The Mg-S complex formed by replacing two Cu atoms with one Mg and one S in Cu (Fm-3m) (separated by 2.63 Å, their lattice sites by 2.53 Å, 4 host atoms adjacent to both, 108-site supercell) was studied in RPBE on rescaled r²SCAN geometries (remark: the same calculation in r2SCAN missed its lab check on indium's pairs in Cu and Ag), where its binding energy (positive if they attract) equals 0.182 eV.